Calculated properties

NiAlPSe in R3m by hybrid DFT (HSE06) (remark: doubtful: it relaxed to a cell whose proportions differ from the given one's by over 8%; without LO-TO splitting) -> highest phonon wavenumber at q = 0 (without LO–TO splitting) 431 cm^-1
dhcp palladium by DFT-LDA (remark: without LO-TO splitting) -> highest phonon wavenumber at q = 0 (without LO–TO splitting) 238 cm^-1